At the DFT (PBEsol) level, AcInTe$_2$ (space group P2$_1$/m) shows an atomic volume of 32.5 Å3/atom.

At the HSEsol level, Zr$_6$InGa$_2$N$_3$ (space group C2/m) shows a DOS within ~0.4 eV of E$_F$ of 0.314 states/eV per atom.

According to DFT-LDA, LaCN$_2$I (space group P2$_1$/m) has an atomic volume of 17.7 Å3/atom.

According to HSE12s, ZrIr$_2$Pd (space group P4/mmm) (constrained to the ZrIr$_2$Ni lattice) has a minimum optical phonon frequency ω$_{min}$ at the Γ point (imaginary modes negative) of 149.9 cm⁻¹.